First-principles data

| crystal | space group | system | theory | remark | result |
|---|---|---|---|---|---|
| CsC4Bi2Se | P2/m | - | r²SCAN+rVV10 | - | V/N 23.4 Å³ per atom |
| Ba2Ni2Sn3Sb | Pmma | (001) surface, slab: large | r²SCAN | - | E_ads(H) from r2SCAN -0.11 eV; DFT-r2SCAN CO adsorption energy -0.35 eV; ΔE(H*) − ΔE(CO*) computed with r2SCAN 0.24 eV |
| Al₅Ga₂Sc₂(001) surface | P4/mmm | - | the study of adsorption in BEEF-vdW (on RPBE's structures) | - | σ_BEEF-vdW(ΔE_ads(Cl)) 0.17 eV |
| TiTaTe4 | P2/m | - | r²SCAN+D4 | - | bulk modulus B 29 GPa |
| CuLuO₂ | R-3m | - | r²SCAN+U+rVV10 | - | V/N 14.4 Å³ per atom |
| GdIn₃₁O₄₈ | P1 | - | r²SCAN | the magnetic order is undecided | largest atomic magnetic moment 6.82 Bohr magnetons; saturation magnetisation μ_0M_s 0.08 T; energy by which FM order is favored over the best competing order 0.0 meV per magnetic atom |
| As₂₃BeMg₁₁SbSi₁₂ | P1 | - | r²SCANh | - | V/N 23.1 Å³ per atom |
| As₈Cs₆Ga₁₃Ge₁₃(111) surface | F-43m | - | r²SCAN+rVV10 | - | surface energy per unit area 0.55 J/m² |
| Ir₄Ni₃Sn₂Te₆(10-10) surface | P-3m1 | - | PET-MAD, on structures that it relaxed and DFT didn't | on the Te side of (10−10) | activation energy for dissociative chemisorption of H₂(g) (ML potential energies and geometries) 0.00 eV |
| Co₂CrPd₄ | C2/m | - | r²SCAN | - | V/N 14.0 Å³ per atom |
| AlGeO₆Sb(110) surface | P4₂nm | - | band alignment in G0W0 (on r²SCAN's bands) | - | ionization energy (G0W0) 9.85 eV; G0W0 electron affinity of the most stable surface 5.06 eV |
| ZrInB | R-3m | no spin | r²SCAN | - | formation energy -0.65 eV per atom |
| HgTe₂ | P3₂21 | - | HSE | - | calculated smallest direct gap 1.43 eV |
| LiMg9Zr10N20 | I-4 | - | r²SCAN | - | shear modulus 129 GPa; E 316 GPa |
| Al₃Be₂Li₃S₁₀Zn₂(110) surface | I-42d | - | r²SCAN | - | E_vac − E_VBM 6.50 eV |
| Cd6ZnSb2Te4 | P21/c | (016) surface | the study of adsorption in HSE06 (starting from r²SCAN+rVV10's structures) | - | HSE06-calculated oxygen adsorption energy ΔE_O 1.37 eV; HSE06-calculated sulfur adsorption energy ΔE_S -0.18 eV; HSE06 adsorption energy difference ΔE_O* − ΔE_S* 1.55 eV |
| MnCo8 | I4/mmm | (211) surface | r²SCAN | - | surface energy per unit area 2.58 J/m² |
| YBiO4 | I41/a | - | HSE | - | calculated smallest direct gap 2.52 eV; calculated electronic band gap Eg with SOC included 2.50 eV |
| Yb4ZrN4 | P2/m | - | r²SCAN | the magnetic order is undecided | largest atomic magnetic moment 0.60 Bohr magnetons; saturation magnetisation μ_0M_s 0.00 T; absolute spin polarisation at the Fermi level 0.00 %; energy by which FM order is favored over the best competing order -2 meV per magnetic atom |
| Co₃Sb₄Th₃ | I-43d | - | r²SCAN | - | formation energy -0.71 eV per atom |
| Pd₂S₃ | Pmmn | - | vdW-DF3-opt2 | - | formation energy -0.29 eV per atom |
| Ag₃AsO₆Sr₂ | C2/m | - | HSE | - | calculated smallest direct gap 2.46 eV; mass per unit volume 5.75 g/cm^3 |
| CaO₅Ti₂ | P1 | - | HSE | - | net spin moment 0.00 μ_B/atom |
| Hf₂O₆Ti(11-1) surface | P2₁/c | - | r²SCAN+U | - | surface energy per unit area 1.31 J/m² |
| BaN₂Ti | P4/nmm | - | r²SCAN+rVV10 | - | V/N 15.8 Å³ per atom |
| AgO₆ReSr₂ | P2₁/c | - | r²SCAN | - | mass per unit volume 6.71 g/cm^3; E_hull (compound itself excluded from the hull) 24 meV/atom; cohesive energy 5.32 eV per atom |
| Ge₂Si(213) surface | I4/mmm | - | r²SCAN | - | surface energy per unit area 1.12 J/m² |
| As₂Ca₈S₅(130) surface | Cmc2₁ | - | r²SCAN | - | surface energy per unit area 0.55 J/m² |
| LaNO₃SiSr(001) surface | Pnma | - | r²SCAN | - | E_vac − E_VBM 3.14 eV |
| Hf₆N₈Rb | P2/m | - | r²SCAN | - | formation energy -1.72 eV per atom |
| Mg₇Se₇Te₇TlZn₆ | R3 | - | r²SCAN | - | formation energy -0.93 eV per atom |
| Zr7Sn15TaTcO48 | P1 | (-111) surface | r²SCAN | - | surface energy per unit area 1.15 J/m² |